Relaxed structures from a DFT study of interstitial He at the intrinsic stacking fault on (111) in Ag (Fm-3m)

They can include metastable forms, forms that only their symmetry keeps from distorting, and reference structures, such as a clean host or a free molecule. Many lattices were held, and may come from another functional. Learned potentials proposed many of the starting structures, and made any amorphous part.

A periodic cell with the fault and a point defect at one site (132 Ag and 1 He atoms), relaxed in r2SCAN:
133
Lattice="8.7106 -5.0291 0 0 10.0582 0 0 0 26.1051" pbc="T T T"
Ag 0 1.677 2.346
Ag 2.903 1.677 2.346
Ag 1.451 4.191 2.346
Ag 5.806 -3.352 2.351
Ag 4.355 -0.839 2.351
Ag 7.257 -0.837 2.351
Ag 5.808 1.677 2.351
Ag 8.71 1.677 2.351
Ag 4.356 4.192 2.351
Ag 7.258 4.19 2.351
Ag 2.904 6.706 2.351
Ag 1.451 9.219 2.351
Ag 7.261 -4.189 4.708
Ag 5.804 -1.676 4.717
Ag 8.709 -1.676 4.709
Ag 1.451 0.837 4.709
Ag 4.352 0.84 4.708
Ag 7.257 0.841 4.717
Ag 2.904 3.354 4.709
Ag 5.809 3.353 4.717
Ag 8.709 3.351 4.717
Ag 1.451 5.864 4.708
Ag 4.356 5.87 4.717
Ag 2.904 8.38 4.717
Ag 4.355 -2.514 7.095
Ag 7.258 -2.513 7.073
Ag 0 0 7.073
Ag 2.902 0 7.073
Ag 5.79 0.01 7.071
Ag 8.71 0 7.073
Ag 1.451 2.515 7.07
Ag 4.355 2.516 7.073
Ag 7.259 2.515 7.095
Ag 2.904 5.029 7.073
Ag 5.824 5.039 7.071
Ag 1.451 7.524 7.071
Ag 7.208 -0.809 9.388
Ag 0.003 1.678 9.439
Ag 2.9 1.678 9.439
Ag 1.451 4.187 9.439
Ag 4.405 4.22 9.388
Ag 1.451 9.162 9.388
Ag 5.822 -3.34 9.465
Ag 4.336 -0.831 9.465
Ag 5.791 1.689 9.465
Ag 8.707 1.657 9.465
Ag 7.277 4.198 9.465
Ag 2.906 6.686 9.465
Ag 8.551 -1.584 11.686
Ag 1.451 0.655 11.686
Ag 3.062 3.445 11.686
Ag 5.766 -1.658 11.842
Ag 7.222 0.865 11.842
Ag 8.705 3.308 11.842
Ag 5.848 3.371 11.842
Ag 4.391 5.894 11.842
Ag 2.908 8.338 11.842
Ag 7.296 -4.169 11.869
Ag 4.317 0.86 11.869
Ag 1.451 5.824 11.869
He 1.451 2.515 12.996
Ag 4.384 -0.859 14.239
Ag 7.292 -0.857 14.213
Ag 1.451 -0.799 14.213
Ag 5.84 1.662 14.239
Ag 8.706 1.712 14.239
Ag 4.321 4.172 14.213
Ag 7.23 4.17 14.239
Ag 2.907 6.741 14.239
Ag 5.774 6.691 14.239
Ag 8.573 -3.432 14.391
Ag 3.04 1.597 14.391
Ag 1.451 4.349 14.391
Ag 2.906 -1.659 16.615
Ag 5.82 -1.687 16.615
Ag 1.451 0.84 16.643
Ag 7.275 0.832 16.615
Ag 5.793 3.342 16.615
Ag 0.001 3.352 16.643
Ag 2.902 3.352 16.643
Ag 8.708 3.37 16.615
Ag 4.339 5.861 16.615
Ag 4.402 0.811 16.686
Ag 7.212 5.84 16.686
Ag 1.451 5.922 16.686
Ag 8.709 -5.029 19.005
Ag 4.355 -2.514 18.985
Ag 7.258 -2.515 19.005
Ag 2.904 0 19.005
Ag 5.823 -0.009 19.007
Ag 1.451 2.515 19.01
Ag 4.355 2.514 19.005
Ag 7.259 2.515 18.985
Ag 0 5.03 19.005
Ag 2.902 5.03 19.005
Ag 5.791 5.02 19.007
Ag 1.451 7.562 19.007
Ag 8.709 -3.353 21.37
Ag 1.451 -0.835 21.37
Ag 4.356 -0.84 21.362
Ag 7.261 -0.839 21.37
Ag 2.904 1.676 21.37
Ag 5.809 1.676 21.362
Ag 8.709 1.679 21.362
Ag 1.451 4.193 21.37
Ag 4.352 4.19 21.37
Ag 7.257 4.189 21.362
Ag 2.904 6.708 21.362
Ag 5.805 6.706 21.362
Ag 2.904 -1.677 23.727
Ag 5.806 -1.676 23.727
Ag 1.451 0.839 23.733
Ag 4.356 0.838 23.729
Ag 7.258 0.839 23.727
Ag 0 3.353 23.733
Ag 2.903 3.353 23.733
Ag 5.808 3.353 23.727
Ag 8.71 3.352 23.727
Ag 1.451 5.869 23.729
Ag 4.355 5.868 23.727
Ag 7.257 5.867 23.729
Ag 4.355 -2.514 26.092
Ag 7.257 -2.514 26.092
Ag 2.904 -0.002 26.092
Ag 5.807 0 26.092
Ag 8.709 0.002 26.092
Ag 1.451 2.515 26.092
Ag 4.357 2.515 26.092
Ag 7.259 2.515 26.092
Ag 2.904 5.031 26.092
Ag 5.807 5.029 26.092
Ag 8.709 5.028 26.092
Ag 1.451 7.544 26.092

A periodic cell with the fault and a point defect at one site (132 Ag and 1 He atoms), relaxed in r2SCAN:
133
Lattice="8.7106 -5.0291 0 0 10.0582 0 0 0 26.1051" pbc="T T T"
Ag -0.001 0.001 0
Ag 5.806 -3.352 2.359
Ag 1.452 -0.838 2.36
Ag 4.355 -0.837 2.358
Ag 7.257 -0.837 2.358
Ag -0.001 1.678 2.36
Ag 2.903 1.677 2.359
Ag 5.807 1.676 2.358
Ag 1.452 4.192 2.358
Ag 4.354 4.192 2.358
Ag 7.258 4.191 2.36
Ag -0.001 6.706 2.359
Ag 2.903 6.705 2.358
Ag 7.259 -4.191 4.721
Ag 2.904 -1.676 4.722
Ag 5.806 -1.676 4.721
Ag 1.451 0.839 4.721
Ag 4.354 0.839 4.721
Ag 7.259 0.839 4.721
Ag -0.001 3.355 4.722
Ag 2.903 3.353 4.721
Ag 5.805 3.353 4.722
Ag 1.451 5.868 4.721
Ag 4.355 5.868 4.721
Ag -0.001 8.383 4.721
Ag 4.355 -2.514 7.087
Ag 7.257 -2.514 7.086
Ag -0.001 0.001 7.084
Ag 2.903 0.002 7.086
Ag 5.807 0.001 7.079
Ag 1.453 2.515 7.086
Ag 4.354 2.515 7.087
Ag 7.26 2.514 7.086
Ag -0.001 5.03 7.087
Ag 2.903 5.03 7.079
Ag 5.806 5.031 7.086
Ag 1.45 7.543 7.086
Ag 1.452 -0.838 9.446
Ag 4.363 -0.835 9.443
Ag 7.252 -0.832 9.443
Ag -0.001 1.678 9.446
Ag 5.805 1.668 9.443
Ag 1.458 4.197 9.443
Ag 4.346 4.194 9.443
Ag 7.257 4.191 9.446
Ag 2.905 6.697 9.443
Ag 5.806 -3.352 9.459
Ag 2.903 1.677 9.459
Ag -0.001 6.706 9.459
Ag 7.262 -4.193 11.817
Ag 2.951 -1.703 11.767
Ag 5.824 -1.68 11.837
Ag 1.447 0.836 11.817
Ag 4.342 0.826 11.837
Ag 7.253 0.857 11.837
Ag 2.885 3.349 11.837
Ag 5.759 3.326 11.767
Ag -0.001 3.408 11.767
Ag 1.456 5.886 11.837
Ag 4.368 5.855 11.837
Ag -0.001 8.387 11.817
Ag 1.609 -0.929 14.067
Ag -0.001 1.859 14.067
Ag 7.101 4.1 14.067
Ag 5.843 -3.373 14.246
Ag 4.394 -0.856 14.222
Ag 7.254 -0.794 14.222
Ag 2.866 1.656 14.246
Ag 5.771 1.652 14.222
Ag 1.455 4.235 14.222
Ag 4.315 4.173 14.222
Ag -0.001 6.748 14.246
Ag 2.939 6.681 14.222
He -0.001 0.001 15.391
Ag 2.872 -1.658 16.597
Ag 5.785 -1.652 16.612
Ag 4.386 0.846 16.612
Ag 7.249 0.808 16.612
Ag -0.001 3.318 16.597
Ag 2.925 3.377 16.612
Ag 5.837 3.371 16.597
Ag 1.461 5.837 16.612
Ag 4.323 5.875 16.612
Ag 7.117 -4.108 16.761
Ag 1.593 0.921 16.761
Ag -0.001 8.219 16.761
Ag 4.367 -2.521 18.987
Ag 7.267 -2.485 19.034
Ag -0.001 0.001 18.989
Ag 2.924 -0.021 19.034
Ag 5.807 0.001 18.999
Ag 1.443 2.544 19.034
Ag 4.342 2.508 18.987
Ag 7.229 2.508 19.034
Ag -0.001 5.044 18.987
Ag 2.903 5.03 18.999
Ag 5.785 5.008 19.034
Ag 1.481 7.537 19.034
Ag 5.808 -3.353 21.375
Ag 1.449 -0.836 21.381
Ag 4.361 -0.844 21.374
Ag 7.261 -0.829 21.374
Ag -0.001 1.674 21.381
Ag 2.901 1.676 21.375
Ag 5.798 1.675 21.374
Ag 1.448 4.2 21.374
Ag 4.349 4.185 21.374
Ag 7.26 4.193 21.381
Ag -0.001 6.708 21.375
Ag 2.912 6.704 21.374
Ag 7.259 -4.191 23.742
Ag 2.905 -1.677 23.739
Ag 5.809 -1.677 23.737
Ag 1.451 0.839 23.742
Ag 4.353 0.837 23.737
Ag 7.258 0.841 23.737
Ag -0.001 3.356 23.739
Ag 2.901 3.352 23.737
Ag 5.804 3.352 23.739
Ag 1.452 5.87 23.737
Ag 4.357 5.867 23.737
Ag -0.001 8.383 23.742
Ag 4.356 -2.515 26.101
Ag 7.259 -2.513 26.102
Ag 2.904 0 26.102
Ag 5.807 0.001 26.098
Ag 1.451 2.516 26.102
Ag 4.354 2.515 26.101
Ag 7.257 2.515 26.102
Ag -0.001 5.031 26.101
Ag 2.903 5.03 26.098
Ag 5.806 5.029 26.102
Ag 1.452 7.544 26.102

A periodic cell with the fault and a point defect at one site (132 Ag and 1 He atoms), relaxed in r2SCAN:
133
Lattice="8.7106 -5.0291 0 0 10.0582 0 0 0 26.1051" pbc="T T T"
Ag 4.357 -2.514 -0.002
Ag 7.257 -2.516 -0.002
Ag 2.903 0.002 0.003
Ag 1.452 2.515 0.003
Ag 4.354 2.515 0.003
Ag 7.259 2.514 -0.002
Ag 0 5.031 -0.002
Ag 5.805 5.031 -0.002
Ag 1.449 7.545 -0.002
Ag 5.806 -3.352 2.362
Ag 8.709 -3.352 2.36
Ag 4.356 -0.839 2.36
Ag 7.258 -0.837 2.359
Ag 2.903 1.677 2.361
Ag 5.808 1.677 2.36
Ag 1.451 4.193 2.36
Ag 4.355 4.193 2.36
Ag 7.259 4.192 2.359
Ag -0.001 6.706 2.362
Ag 2.903 6.705 2.359
Ag 1.45 9.22 2.36
Ag 7.259 -4.189 4.723
Ag 5.805 -1.675 4.723
Ag 8.707 -1.674 4.72
Ag 1.451 0.839 4.718
Ag 4.355 0.839 4.718
Ag 7.257 0.84 4.723
Ag 2.903 3.353 4.718
Ag 5.809 3.355 4.72
Ag 1.451 5.867 4.723
Ag 4.355 5.867 4.723
Ag 0.001 8.383 4.723
Ag 2.903 8.379 4.72
Ag 7.253 -2.509 7.085
Ag 0 0.001 7.084
Ag 2.903 -0.003 7.074
Ag 5.805 0.001 7.084
Ag 8.703 0.003 7.085
Ag 1.448 2.517 7.074
Ag 4.358 2.517 7.074
Ag 7.264 2.52 7.085
Ag 2.903 5.029 7.084
Ag 5.814 5.032 7.085
Ag 1.453 7.537 7.085
Ag 4.353 7.537 7.085
Ag 8.695 -3.341 9.432
Ag 4.353 -0.856 9.432
Ag 2.903 1.677 9.423
Ag 5.821 1.688 9.432
Ag 1.434 4.199 9.432
Ag 4.371 4.199 9.432
Ag 1.453 9.203 9.432
Ag 5.806 -3.352 9.456
Ag 7.251 -0.833 9.462
Ag 7.265 4.196 9.462
Ag -0.001 6.706 9.456
Ag 2.903 6.698 9.462
Ag 1.387 0.802 11.726
Ag 4.419 0.802 11.726
Ag 2.903 3.428 11.726
Ag 2.903 -1.661 11.84
Ag 5.819 -1.685 11.836
Ag 7.273 0.833 11.836
Ag 0.012 3.346 11.84
Ag 5.793 3.346 11.84
Ag 8.697 3.344 11.836
Ag 1.449 5.884 11.836
Ag 4.357 5.884 11.836
Ag 7.243 5.862 11.836
Ag 2.903 1.677 13.79
Ag 5.806 -3.352 14.2
Ag 1.446 -0.815 14.232
Ag 4.36 -0.815 14.232
Ag 7.278 -0.849 14.215
Ag 0.016 1.661 14.232
Ag 5.79 1.661 14.232
Ag 1.473 4.185 14.232
Ag 4.333 4.185 14.232
Ag 7.238 4.18 14.215
Ag -0.001 6.706 14.2
Ag 2.903 6.729 14.215
He 2.903 1.677 15.893
Ag 5.876 -1.728 16.6
Ag 2.903 -1.622 16.608
Ag 7.338 0.804 16.6
Ag 0.046 3.327 16.608
Ag 5.76 3.327 16.608
Ag 8.64 3.302 16.6
Ag 7.178 5.833 16.6
Ag 1.441 5.954 16.6
Ag 4.365 5.954 16.6
Ag 1.187 0.686 16.773
Ag 4.619 0.686 16.773
Ag 2.903 3.659 16.773
Ag 4.362 -2.484 18.989
Ag 7.28 -2.535 18.989
Ag 2.903 0.012 19.005
Ag 1.461 2.51 19.005
Ag 4.345 2.51 19.005
Ag 7.236 2.494 18.989
Ag 0.029 5.021 18.989
Ag 5.777 5.021 18.989
Ag 1.444 7.574 18.989
Ag 5.872 -0.037 19.089
Ag 8.644 4.992 19.089
Ag 2.903 5.105 19.089
Ag 5.806 -3.352 21.355
Ag 7.282 -0.851 21.39
Ag 1.45 -0.836 21.387
Ag 4.355 -0.836 21.387
Ag 0 1.676 21.387
Ag 2.903 1.677 21.38
Ag 5.806 1.676 21.387
Ag 1.453 4.192 21.387
Ag 4.353 4.192 21.387
Ag 7.234 4.178 21.39
Ag -0.001 6.706 21.355
Ag 2.903 6.734 21.39
Ag 5.809 -1.679 23.737
Ag 1.451 0.839 23.746
Ag 4.355 0.839 23.746
Ag 7.262 0.839 23.737
Ag 2.903 3.353 23.746
Ag 8.708 3.35 23.737
Ag 1.449 5.872 23.737
Ag 4.356 5.872 23.737
Ag 7.254 5.868 23.737
Ag 2.903 -1.671 23.751
Ag 0.003 3.351 23.751
Ag 5.803 3.351 23.751
Ag 5.808 0 26.1
Ag 2.903 5.032 26.1
Ag 8.708 5.029 26.1

A periodic cell with the fault and a point defect at one site (132 Ag and 1 He atoms), relaxed in r2SCAN:
133
Lattice="8.7106 -5.0291 0 0 10.0582 0 0 0 26.1051" pbc="T T T"
Ag 4.353 -2.512 0.003
Ag 7.258 -2.515 0.004
Ag 2.902 0.001 0.008
Ag 5.807 0 0.005
Ag 1.45 2.515 0.008
Ag 4.353 2.515 0.008
Ag 7.255 2.514 0.003
Ag 0 5.029 0.004
Ag 2.901 5.032 0.005
Ag 5.802 5.029 0.004
Ag 8.706 5.029 0.005
Ag 1.449 7.547 0.004
Ag 5.805 -3.352 2.364
Ag 8.708 -3.353 2.369
Ag 4.354 -0.838 2.368
Ag 7.258 -0.838 2.368
Ag 2.902 1.677 2.37
Ag 5.806 1.677 2.368
Ag 8.709 1.677 2.364
Ag 1.45 4.193 2.369
Ag 4.353 4.193 2.368
Ag 7.256 4.191 2.368
Ag 2.902 6.707 2.368
Ag 1.449 9.221 2.368
Ag 7.256 -4.189 4.729
Ag 2.902 -1.676 4.731
Ag 5.805 -1.677 4.729
Ag 8.709 -1.676 4.731
Ag 1.45 0.839 4.731
Ag 4.354 0.838 4.73
Ag 7.258 0.84 4.729
Ag 2.902 3.354 4.731
Ag 5.806 3.353 4.731
Ag 8.709 3.352 4.729
Ag 1.449 5.868 4.729
Ag 4.355 5.868 4.729
Ag 4.355 -2.515 7.094
Ag 7.257 -2.514 7.094
Ag 2.902 0.001 7.092
Ag 5.807 0 7.091
Ag 8.709 0.001 7.094
Ag 1.451 2.515 7.092
Ag 4.354 2.515 7.092
Ag 7.258 2.515 7.094
Ag 2.902 5.031 7.091
Ag 5.806 5.03 7.094
Ag 8.709 5.029 7.091
Ag 1.45 7.544 7.094
Ag 5.806 -3.352 9.457
Ag 8.709 -3.353 9.455
Ag 1.45 -0.838 9.455
Ag 4.356 -0.838 9.455
Ag 7.256 -0.837 9.454
Ag 2.903 1.676 9.457
Ag 5.807 1.676 9.455
Ag 1.451 4.192 9.455
Ag 4.354 4.192 9.455
Ag 7.26 4.192 9.454
Ag -0.001 6.705 9.457
Ag 2.903 6.703 9.454
Ag 5.811 -1.677 11.825
Ag 8.707 -1.675 11.813
Ag 1.455 0.839 11.826
Ag 4.353 0.839 11.827
Ag 7.261 0.835 11.825
Ag 2.904 3.349 11.826
Ag 5.812 3.354 11.813
Ag 8.707 3.351 11.823
Ag 1.453 5.871 11.824
Ag 4.354 5.871 11.823
Ag 7.256 5.864 11.824
Ag 2.905 8.377 11.813
Ag 5.808 -3.353 14.204
Ag 8.69 -3.331 14.171
Ag 4.347 -0.866 14.174
Ag 7.248 -0.832 14.217
Ag 2.904 1.676 14.235
Ag 5.827 1.697 14.174
Ag 1.422 4.197 14.171
Ag 4.387 4.198 14.169
Ag 7.272 4.197 14.216
Ag 0 6.704 14.204
Ag 2.904 6.691 14.216
Ag 1.461 9.188 14.169
Ag 1.287 0.738 16.449
Ag 2.908 3.545 16.449
Ag 4.513 0.747 16.461
Ag 5.837 -1.704 16.598
Ag 2.903 -1.637 16.609
Ag 7.297 0.826 16.598
Ag 0.037 3.331 16.611
Ag 5.772 3.333 16.609
Ag 8.679 3.321 16.598
Ag 1.441 5.907 16.598
Ag 4.366 5.91 16.598
Ag 7.219 5.856 16.598
He 2.88 1.69 17.744
Ag 7.226 -2.508 18.983
Ag 0.028 0.018 18.972
Ag 5.778 0.016 18.974
Ag 8.688 0.025 18.983
Ag 7.288 2.523 18.983
Ag 2.902 4.995 18.972
Ag 5.826 5.051 18.983
Ag 1.442 7.516 18.983
Ag 4.363 7.514 18.983
Ag 2.906 -0.157 19.123
Ag 1.307 2.598 19.136
Ag 4.492 2.591 19.123
Ag 8.686 -3.374 21.407
Ag 4.382 -0.845 21.404
Ag 7.27 -0.845 21.359
Ag 2.902 1.677 21.358
Ag 5.825 1.656 21.404
Ag 8.709 1.678 21.369
Ag 1.458 4.222 21.407
Ag 4.345 4.219 21.402
Ag 7.244 4.184 21.359
Ag 2.901 6.721 21.359
Ag 5.804 6.706 21.369
Ag 1.422 9.214 21.402
Ag 2.901 -1.674 23.745
Ag 5.813 -1.677 23.745
Ag 8.71 -1.676 23.747
Ag 7.263 0.833 23.745
Ag 5.803 3.353 23.745
Ag 8.7 3.353 23.744
Ag 1.452 5.877 23.746
Ag 4.35 5.876 23.744
Ag 7.25 5.862 23.746
Ag 1.452 0.84 23.752
Ag 4.351 0.84 23.751
Ag 2.902 3.351 23.752

A periodic cell with the fault and a point defect at one site (132 Ag and 1 He atoms), relaxed in r2SCAN:
133
Lattice="8.7106 -5.0291 0 0 10.0582 0 0 0 26.1051" pbc="T T T"
Ag 7.301 -2.539 -0.002
He 1.435 0.848 1.159
Ag 4.313 -0.813 2.358
Ag 7.225 -0.809 2.37
Ag 8.691 1.648 2.369
Ag 5.828 1.689 2.37
Ag 1.442 4.163 2.358
Ag 4.37 4.222 2.369
Ag 7.279 4.214 2.358
Ag 2.903 6.681 2.37
Ag 5.766 6.721 2.37
Ag 8.556 -3.263 2.522
Ag 3.036 1.769 2.511
Ag 1.438 9.059 2.511
Ag 5.803 -1.674 4.746
Ag 1.438 0.846 4.741
Ag 5.777 3.353 4.745
Ag 1.436 5.893 4.745
Ag 2.916 -1.674 4.791
Ag 8.703 -1.636 4.793
Ag 4.36 0.826 4.791
Ag 7.243 0.848 4.757
Ag 2.878 3.391 4.79
Ag 8.665 3.356 4.79
Ag 4.339 5.876 4.757
Ag 7.22 5.854 4.793
Ag 8.697 -5.018 7.138
Ag 4.347 -2.507 7.133
Ag 7.243 -2.505 7.133
Ag 2.884 0.011 7.138
Ag 5.796 0.004 7.133
Ag 8.697 0.018 7.132
Ag 1.435 2.521 7.138
Ag 4.338 2.524 7.132
Ag 7.234 2.523 7.131
Ag 2.884 5.046 7.131
Ag 5.785 5.033 7.132
Ag 1.435 7.555 7.132
Ag 5.796 -3.346 9.496
Ag 8.698 -3.345 9.499
Ag 1.438 -0.829 9.499
Ag 4.344 -0.831 9.496
Ag 7.247 -0.831 9.496
Ag 2.889 1.684 9.499
Ag 5.791 1.683 9.495
Ag 8.696 1.687 9.495
Ag 1.438 4.202 9.497
Ag 4.339 4.198 9.495
Ag 7.243 4.198 9.497
Ag 2.89 6.716 9.495
Ag 2.898 -1.673 11.863
Ag 5.802 -1.673 11.865
Ag 8.705 -1.671 11.863
Ag 1.446 0.842 11.867
Ag 4.35 0.841 11.863
Ag 7.252 0.842 11.858
Ag 2.897 3.358 11.864
Ag 5.799 3.356 11.863
Ag 8.703 3.356 11.864
Ag 1.445 5.873 11.863
Ag 4.349 5.872 11.858
Ag 7.252 5.87 11.863
Ag 4.357 -0.839 14.234
Ag 7.262 -0.838 14.233
Ag 0.002 1.676 14.233
Ag 2.908 1.676 14.233
Ag 5.811 1.674 14.232
Ag 1.455 4.189 14.234
Ag 4.358 4.192 14.233
Ag 7.262 4.189 14.234
Ag 0.001 6.703 14.233
Ag 2.908 6.703 14.232
Ag 5.808 6.703 14.233
Ag 1.454 9.217 14.233
Ag 7.27 -4.197 16.598
Ag 5.817 -1.682 16.598
Ag 1.463 0.832 16.596
Ag 4.367 0.833 16.598
Ag 7.27 0.832 16.602
Ag 0.011 3.346 16.598
Ag 2.916 3.347 16.599
Ag 5.819 3.347 16.598
Ag 1.463 5.86 16.598
Ag 4.367 5.861 16.602
Ag 0.012 8.374 16.599
Ag 2.914 8.375 16.598
Ag 4.37 -2.523 18.963
Ag 7.274 -2.523 18.961
Ag 0.018 -0.01 18.959
Ag 2.921 -0.01 18.96
Ag 5.822 -0.008 18.963
Ag 1.469 2.504 18.959
Ag 4.374 2.506 18.962
Ag 7.277 2.505 18.962
Ag 0.017 5.017 18.962
Ag 2.921 5.018 18.962
Ag 5.826 5.021 18.962
Ag 1.469 7.532 18.962
Ag 5.82 -3.357 21.327
Ag 1.47 -0.845 21.323
Ag 4.372 -0.848 21.327
Ag 7.269 -0.847 21.327
Ag 0.021 1.664 21.321
Ag 2.918 1.664 21.323
Ag 5.83 1.672 21.328
Ag 1.471 4.179 21.325
Ag 4.382 4.182 21.328
Ag 7.278 4.181 21.325
Ag 0.021 6.687 21.328
Ag 2.919 6.688 21.328
Ag 7.253 -4.177 23.666
Ag 5.809 -1.678 23.713
Ag 8.696 -1.678 23.666
Ag 1.464 0.831 23.724
Ag 7.272 0.83 23.701
Ag 4.39 0.852 23.669
Ag 2.95 3.352 23.666
Ag 5.835 3.354 23.713
Ag 1.465 5.843 23.713
Ag 4.37 5.86 23.701
Ag 0.024 8.343 23.666
Ag 2.909 8.345 23.669
Ag 3.057 -0.089 25.946
Ag 1.466 2.697 25.942
Ag 8.56 4.926 25.942
Ag 5.846 -0.015 26.089
Ag 8.704 0.033 26.09
Ag 4.329 2.495 26.1
Ag 7.233 2.481 26.091
Ag 5.776 5.019 26.09
Ag 2.92 5.069 26.091
Ag 4.387 7.518 26.089
Ag 1.456 7.576 26.1

A periodic cell with the fault and a point defect at one site (132 Ag and 1 He atoms), relaxed in r2SCAN:
133
Lattice="8.7106 -5.0291 0 0 10.0582 0 0 0 26.1051" pbc="T T T"
Ag 4.346 -2.509 -0.002
Ag 5.807 0 0.016
Ag 4.365 2.52 -0.002
Ag 0 5.018 -0.002
Ag 2.904 5.029 0.016
Ag 0 0 0.457
Ag 5.82 -3.36 2.366
Ag 4.374 -0.849 2.375
Ag 7.259 -0.817 2.375
Ag 2.891 1.669 2.366
Ag 5.789 1.666 2.375
Ag 1.452 4.212 2.375
Ag 4.337 4.18 2.375
Ag 0 6.72 2.366
Ag 2.922 6.695 2.375
Ag 1.528 -0.882 2.493
Ag 0 1.764 2.493
Ag 7.183 4.147 2.493
Ag 5.821 -1.68 4.742
Ag 4.346 0.828 4.742
Ag 7.255 0.851 4.742
Ag 2.89 3.349 4.742
Ag 1.456 5.88 4.742
Ag 4.365 5.857 4.742
Ag 7.256 -4.189 4.785
Ag 2.933 -1.693 4.785
Ag 1.455 0.84 4.785
Ag 5.779 3.336 4.785
Ag 0 3.386 4.785
Ag 0 8.378 4.785
Ag 4.369 -2.523 7.12
Ag 7.261 -2.51 7.129
Ag 0 0 7.138
Ag 2.907 -0.004 7.129
Ag 5.807 0 7.107
Ag 1.45 2.519 7.129
Ag 4.342 2.507 7.12
Ag 7.254 2.513 7.129
Ag 0 5.044 7.12
Ag 2.904 5.029 7.107
Ag 5.804 5.025 7.129
Ag 1.457 7.543 7.129
Ag 5.809 -3.354 9.487
Ag 1.454 -0.839 9.491
Ag 4.359 -0.84 9.48
Ag 7.259 -0.835 9.48
Ag 0 1.678 9.491
Ag 2.902 1.675 9.487
Ag 5.804 1.674 9.48
Ag 1.452 4.194 9.48
Ag 4.352 4.189 9.48
Ag 7.257 4.19 9.491
Ag 0 6.707 9.487
Ag 2.907 6.703 9.48
Ag 2.907 -1.678 11.848
Ag 5.809 -1.676 11.848
Ag 4.356 0.836 11.848
Ag 7.258 0.839 11.848
Ag 0 3.356 11.848
Ag 2.903 3.353 11.848
Ag 5.804 3.351 11.848
Ag 1.453 5.868 11.848
Ag 4.356 5.866 11.848
Ag 7.258 -4.191 11.852
Ag 1.453 0.838 11.852
Ag 0 8.381 11.852
Ag 5.805 -3.351 14.221
Ag 1.451 -0.838 14.216
Ag 4.356 -0.837 14.219
Ag 7.258 -0.839 14.219
Ag 0 1.675 14.216
Ag 2.906 1.678 14.221
Ag 5.808 1.675 14.219
Ag 1.454 4.19 14.219
Ag 4.355 4.192 14.219
Ag 7.26 4.191 14.216
Ag 0 6.702 14.221
Ag 2.903 6.704 14.219
Ag 7.259 -4.191 16.581
Ag 2.9 -1.675 16.576
Ag 5.805 -1.674 16.588
Ag 1.452 0.838 16.581
Ag 4.359 0.838 16.588
Ag 7.258 0.835 16.588
Ag 0 3.349 16.576
Ag 2.906 3.355 16.588
Ag 5.811 3.354 16.576
Ag 1.454 5.864 16.588
Ag 4.352 5.867 16.588
Ag 0 8.381 16.581
Ag 4.333 -2.502 18.936
Ag 7.258 -2.516 18.94
Ag 0 0 18.946
Ag 2.903 0.001 18.94
Ag 1.453 2.513 18.94
Ag 4.379 2.528 18.936
Ag 7.26 2.514 18.94
Ag 0 5.002 18.936
Ag 5.808 5.03 18.94
Ag 1.451 7.543 18.94
Ag 5.807 0 18.968
Ag 2.904 5.029 18.968
Ag 5.743 -3.316 21.237
Ag 2.969 1.713 21.237
Ag 0 6.63 21.237
Ag 7.252 -0.867 21.335
Ag 1.443 -0.833 21.319
Ag 4.335 -0.818 21.335
Ag 0 1.666 21.319
Ag 5.835 1.684 21.335
Ag 1.459 4.162 21.335
Ag 4.376 4.211 21.335
Ag 7.268 4.196 21.319
Ag 2.876 6.713 21.335
Ag 7.003 -4.044 23.548
Ag 1.708 0.986 23.548
Ag 0 8.086 23.548
Ag 2.861 -1.652 23.716
Ag 5.743 -1.627 23.724
Ag 7.248 0.757 23.724
Ag 4.431 0.869 23.724
Ag 0 3.303 23.716
Ag 2.968 3.402 23.724
Ag 5.85 3.377 23.716
Ag 1.463 5.786 23.724
Ag 4.28 5.898 23.724
He 0 0 24.47
Ag 7.263 -2.533 26.089
Ag 2.886 0.005 26.089
Ag 1.448 2.496 26.089
Ag 7.273 2.527 26.089
Ag 5.825 5.034 26.089
Ag 1.438 7.556 26.089
